Simulation summary

Task: estimate the PET-MAD-S 1.6 (machine-learned potential) result for Mg₂KCsF₆ (space group #225).
Answer: ΔH_f -3.52 eV per atom

Q: What does PBE+D3(BJ) give for Ge₂SnSiO₈ (space group #1)?
A: The ΔH_f is -1.81 eV per atom.